r2SCAN with HSE06 band edges predicts that AlSc on an a-SiO2 substrate (remark: a learned potential made the glass; doubtful) has a Schottky barrier Φp of 5.65 eV.

r2SCAN+rVV10 with HSE06 band edges predicts that a film of InSe (0001) (P-6m2) on rhombohedral NaInSe2 (01-12) has a band offset VBM(InSe) − VBM(NaInSe2) of 0.857 eV and a band offset CBM(InSe) − CBM(NaInSe2) of 0.177 eV.